First-principles data

HNEt2 adsorbed on bare Ru(0001) (coverage 0.99 per nm², intact) was studied in rev-vdW-DF2, where its shortest bond from adsorbate N to surface Ru equals 2.25 Å.